Simulation summary

| formula | system | functional | remark | result |
|---|---|---|---|---|
| insertion reaction AlF$_{3}$ + GeH$_{2}$ → Al(GeH$_{2}$F)F$_{2}$ in the gas phase | - | PW6B95-D3(BJ)//ωB97X-D3(BJ) | a species has a lower isomer | 298 K reaction enthalpy -64.2 kJ mol⁻¹ |
| the gas-phase ligand exchange Ti(CH3)Cl3 + SiCl4 → TiCl4 + SiCl3CH3 | - | PW6B95-D3(BJ)//ωB97X-D3(BJ) | not checked against measurements | 298 K reaction enthalpy -86.5 kJ mol⁻¹ |
| formation of IrH(O)(CO)$_{3}$ and N$_{2}$ from IrH(CO)$_{3}$ and N$_{2}$O by gas-phase O-atom transfer | - | ωB97M-V//ωB97X-D3(BJ) | this method missed its lab check on transition metals' reaction enthalpies; a species has a lower, rearranged form | 298 K reaction enthalpy -75.0 kJ mol⁻¹; molar Gibbs energy change on reaction at 100 °C and a pressure of 1 bar -74.1 kJ mol⁻¹; molar Gibbs energy change on reaction at 200 °C and a pressure of 1 bar -73.9 kJ mol⁻¹; molar Gibbs energy change on reaction at 300 °C and a pressure of 1 bar -73.7 kJ mol⁻¹; molar Gibbs energy change on reaction at 400 °C and a pressure of 1 bar -73.5 kJ mol⁻¹ |
| the gas-phase protolysis SiF3I + HI → SiF2I2 + HF | - | CCSD(T)//ωB97X-D3(BJ) | - | 298 K reaction enthalpy 78.3 kJ mol⁻¹ |
| gas-phase oxygen transfer Ir(Me-amd)(CO) + N2O → IrO(Me-amd)(CO) + N2 | Me-amd: N,N'-dimethylacetamidinate | r2SCAN-D4//ωB97X-D3(BJ) | the same calculation in ωB97M-V missed its lab check on transition metals' reaction enthalpies; strong spin-orbit coupling is left out | 298 K reaction enthalpy -214.5 kJ mol⁻¹ |
| gas-phase silyl group transfer between CoCl$_{2}$ and SiHCl$_{3}$ producing Co(SiCl$_{3}$)Cl and HCl | - | CCSD(T)//ωB97X-D3(BJ) | not checked against measurements; a ground state's spin is unsure | 298 K reaction enthalpy 136.7 kJ mol⁻¹ |
| exchange reaction SiH$_{2}$I$_{2}$(g) + SiCl$_{4}$(g) → SiHClI$_{2}$(g) + SiHCl$_{3}$(g) | - | PBE0-D3(BJ)//ωB97X-D3(BJ) | not checked against measurements | 298 K reaction enthalpy -1.4 kJ mol⁻¹ |
| gas-phase insertion Pt(MeCp)(CH3)3 + GeH2 → Pt(GeH2CH3)(MeCp)(CH3)2 | - | PBE0-D3(BJ)//ωB97X-D3(BJ) | the same calculation in ωB97M-V missed its lab check on transition metals' reaction enthalpies | 298 K reaction enthalpy -275.8 kJ mol⁻¹ |
| gas-phase proton-transfer reaction SiF$_{2}$(CH$_{3}$)$_{2}$ + HF → SiF$_{3}$CH$_{3}$ + CH$_{4}$ | - | PW6B95-D3(BJ)//ωB97X-D3(BJ) | - | 298 K reaction enthalpy -151.7 kJ mol⁻¹ |
| gas-phase oxidative addition of HBr to RhCl(CO)$_{2}$ to form RhHBrCl(CO)$_{2}$ | - | ωB97M-V//ωB97X-D3(BJ) | this method missed its lab check on transition metals' reaction enthalpies | 298 K reaction enthalpy -61.8 kJ mol⁻¹; molar Gibbs energy change on reaction at 100 °C and a pressure of 1 bar -8.0 kJ mol⁻¹; molar Gibbs energy change on reaction at 200 °C and a pressure of 1 bar 6.8 kJ mol⁻¹; molar Gibbs energy change on reaction at 300 °C and a pressure of 1 bar 21.5 kJ mol⁻¹; molar Gibbs energy change on reaction at 400 °C and a pressure of 1 bar 36.2 kJ mol⁻¹ |
| exchange reaction SiH(CH$_{3}$)$_{3}$(g) + SiH$_{4}$(g) → SiH$_{2}$(CH$_{3}$)$_{2}$(g) + SiH$_{3}$CH$_{3}$(g) | - | PW6B95-D3(BJ)//ωB97X-D3(BJ) | not checked against measurements | 298 K reaction enthalpy 3.3 kJ mol⁻¹ |
| exchange reaction TiH$_{2}$F$_{2}$(g) + AlH$_{3}$(g) → TiH$_{3}$F(g) + AlH$_{2}$F(g) | - | PBE0-D3(BJ)//ωB97X-D3(BJ) | not checked against measurements | 298 K reaction enthalpy 50.1 kJ mol⁻¹ |